{"formula": "amorphous multicomponent oxide with In, Ga and Zn cations in a mole ratio of 4:2:3", "case": "Zn atom (bonded to 4 O; 2.98 Å from the defect) at interstitial H (charge -1; as H on metal; nearest metals In at 1.8 Å, Ga at 2.3 Å, Ga at 2.7 Å, Zn at 2.8 Å and Zn at 3.0 Å)", "xc": "DFT-r2SCAN", "remark": "such values missed their lab check; a learned potential made the glass; usually not the lowest form at this charge", "⁶⁷Zn quadrupole coupling constant (C_Q) [MHz]": 28.0, "quadrupole asymmetry parameter η": 0.27}